r2SCAN+rVV10 predicts that substitutional Hf on the Al site at the 180° domain wall lying in the (21-30) plane of wurtzite AlN (stepped IDB* (a kink each 2½ cells), propagating through movement of those kinks, net defect charge +1, one defect in each 123 Å² of wall) (remark: not checked against measurements; uncorrected for its images' field, which can attract the wall) has a binding energy to the wall (positive if they attract) of 0.039 eV and a size of its energy difference between the two domains of 0.000 eV.

r2SCAN on r2SCAN+rVV10 geometries gives substitutional Ca on the Al site at the 180° domain wall lying in the (11-20) plane of wurtzite AlN (inversion boundary with armchair structure, defects carrying charge -1, one in each 107 Å² of the wall plane) (remark: not checked against measurements; uncorrected for its images' field, which can attract the wall) a binding energy to the wall (positive if they attract) of 0.045 eV and a size of its energy difference between the two domains of 0.000 eV.

r2SCAN+rVV10 predicts that a complex of Mg-for-Ga and Hf-for-Ga substitutions at a (10-10)-plane 180° domain wall in the wurtzite phase of GaN (zigzag IDB*, q = 0, defect sites (0.333, 0.667, 0) and (-0.667, -0.333, 0) in the nonpolar parent cell, 1 defect per 99 Å²) (remark: not checked against measurements) has a binding energy to the wall (positive if they attract) of 0.160 eV and a size of its energy difference between the two domains of 0.000 eV.

r2SCAN on r2SCAN+rVV10 geometries gives an Si_Al + C_N complex at the (10-10)-plane 180° domain wall in wurtzite AlN (zigzag IDB*, q = 0, defect sites (0.333, 0.667, 0) and (0.333, 0.667, -0.5) in the nonpolar parent cell, 1 defect per 93 Å²) (remark: not checked against measurements) a binding energy to the wall (positive if they attract) of 0.128 eV and a size of its energy difference between the two domains of 0.757 eV.

LDA on r2SCAN+rVV10 geometries gives an Sc_Al + O_N complex at the (10-10)-plane 180° domain wall in wurtzite AlN (zigzag IDB*, q = +1, defect sites (0.333, 0.667, 0) and (-0.333, 0.333, 0) in the nonpolar parent cell, 1 defect per 93 Å²) (remark: not checked against measurements; uncorrected for its images' field, which can attract the wall) a binding energy to the wall (positive if they attract) of 0.216 eV and a size of its energy difference between the two domains of 0.000 eV.

HSE06 on r2SCAN+rVV10 geometries gives substitutional F on the O site at the 180° (11-20) domain wall of LiNbO3 (R3c) (Y wall, q = +1, defect at rhombohedral fractional coordinates (0.625, 0.875, 0.25) of the non-polar parent, wall area per defect 82 Å²) (remark: not checked against measurements; uncorrected for its images' field, which can attract the wall) a binding energy to the wall (positive if they attract) of 0.207 eV and a size of its energy difference between the two domains of 0.020 eV.

r2SCAN on r2SCAN+rVV10 geometries gives a vacancy of Pb paired with a vacancy of O at the 180° domain wall on (100) in tetragonal PbTiO3 (with a and b clamped to SrTiO3, charge 0, defect at (0, 0, 0) and (-0.5, -0.5, 0) of the non-polar parent's cell, one defect per 65 Å² of wall) (remark: not checked against measurements; the defect partly reverses its neighbours) a binding energy to the wall (positive if they attract) of 0.438 eV and a size of its energy difference between the two domains of 0.001 eV.

HSE06 on r2SCAN+rVV10 geometries predicts that Zr in place of Hf at the head-to-tail 90° domain wall on (011) in polar orthorhombic (Pca21) HfO2 (a twin that exchanges b and c, by the operation (a,c,b), charge 0, defect at (0.5, 0.5, 0) of the non-polar parent's cell, one defect per 74 Å² of wall) (remark: not checked against measurements) has a binding energy to the wall (positive if they attract) of 0.039 eV and a size of its energy difference between the two domains of 0.000 eV.

LDA on r2SCAN+rVV10 geometries gives N_O at the 180° domain wall on (010) in polar orthorhombic ZrO2 (space group Pca2_1) (opposite tetragonal distortion in the two domains, polar layers in registry, Pbca at the wall, q = -1, defect at (0.25, 0.25, 0.25) in the paraelectric parent cell, 4-fold O site, areal defect density 1/(54 Å²)) (remark: not checked against measurements; uncorrected for its images' field, which can attract the wall) a binding energy to the wall (positive if they attract) of 0.008 eV and a size of its energy difference between the two domains of 0.000 eV.

PBEsol on r2SCAN+rVV10 geometries gives Sc in place of Al paired with a vacancy of N at the 180° domain wall on (10-10) in wurtzite AlN (the zigzag inversion boundary IDB*, charge +1, defect at (0.333, 0.667, 0) and (0.333, 0.667, -0.5) of the non-polar parent's cell, one defect per 93 Å² of wall) (remark: not checked against measurements; uncorrected for its images' field, which can attract the wall) a binding energy to the wall (positive if they attract) of 0.261 eV and a size of its energy difference between the two domains of 0.183 eV.

PBEsol on r2SCAN+rVV10 geometries predicts that substitutional Mo on the Nb site at the 180° (11-20) domain wall of LiNbO3 (R3c) (Y wall, q = +1, defect at rhombohedral fractional coordinates (0, 0, 0) of the non-polar parent, wall area per defect 82 Å²) (remark: not checked against measurements; uncorrected for its images' field, which can attract the wall) has a binding energy to the wall (positive if they attract) of -0.021 eV and a size of its energy difference between the two domains of 0.000 eV.

LDA on r2SCAN+rVV10 geometries gives Y substituting for Hf at a (011)-oriented head-to-tail 90° domain wall in ferroelectric orthorhombic HfO2 (Pca21) (twin operation: (a,c,b) (b↔c), charge: -1, defect coordinates (nonpolar parent cell): (0.5, 0.5, 0), wall area/defect: 74 Å²) (remark: not checked against measurements; the periodic cell distorts the wall's potential step; the wall slides freely from some places; uncorrected for its images' field, which can attract the wall) a binding energy to the wall (positive if they attract) of 0.105 eV.